Calculated properties

compound & space group & case & experiment & theory & remark & result \\
\hline
AuGaGeSe4 & I-4 & +2.25% shear strain between [001] and [100] & - & PBE & - & mean nearest-neighbour distance 2.457 angstrom; shortest Ga–neighbor distance in the first coordination shell 2.464 angstrom; longest Ga–neighbour distance in the first coordination sphere 2.478 angstrom \\
WRe & Cmmm & -1% biaxial strain in the (100) plane & - & r2SCAN & without LO-TO splitting & highest Γ-point phonon frequency 207 cm^-1 \\
Mo$_7$Ag & C2/m & - & - & PBEsol & - & shortest Mo–neighbor distance in the first coordination shell 2.644 angstrom; longest Mo–neighbour distance in the first coordination sphere 3.224 angstrom \\
lonsdaleite (C) & P63/mmc & at 6 GPa & C (adamantine) at ambient pressure: band gap = 5.6 eV (300 K) & GW (G₀W₀@PBEsol) & - & calculated energy band gap 4.42 eV \\
Pt$_3$CoAl$_4$ & R3 & - & - & r2SCAN & - & formation energy from the elements -0.89 eV atom⁻¹ \\
chromium(II) fluoride & P2$_1$/c & +1.2% biaxial strain in the (100) plane & unstrained CrF2 (P21/c): ordered moment = 3.96 μB (for Cr, 4.2 K) & PBE+D3(BJ) & - & largest on-site spin moment 3.067 μB; E$_{strained}$ − E$_{unstrained}$ 0.942 meV per atom; average in-plane normal stress (+ tensile, − compressive) 1.077 GPa \\
In$_2$Al$_3$BN$_6$ & P3m1 & - & - & LDA & - & calculated direct gap E$_g$,dir 0.263 eV \\
In$_3$GaP$_4$ & P$\bar{4}$3m & -3% biaxial strain in the (001) plane & - & PBEsol & - & hole effective mass (harmonic mean over directions) 0.162 mₑ; E$_{strained}$ − E$_{unstrained}$ 14.29 meV per atom; average in-plane normal stress (+ tensile, − compressive) -3.255 GPa \\